Calculated properties

NiTa2O6 (nickel tantalate) (Pbcn) by r2SCAN+U => elastic constant C11 249 GPa, elastic constant C12 131 GPa, elastic constant C13 132 GPa, elastic constant C22 256 GPa, elastic constant C23 106 GPa, elastic constant C33 312 GPa